Computed values

When an O atom (bonded to 1 Ga and 3 Zn; 3.90 Å from the defect) at an O vacancy holding two H (charge 0; as two H on metals; the missing O was bonded to 2 In and 2 Ga; nearest metals Ga at 1.8 Å, In at 2.1 Å, Ga at 2.4 Å, In at 2.5 Å and In at 3.6 Å) in a-InGaZnO4 cooled at a rate of 270 × 10¹² K/s is calculated with HSE06 on r²SCAN geometries (remark: such values missed their lab check; a learned potential made the glass), the quadrupole coupling C_Q of ¹⁷O is 2.59 MHz.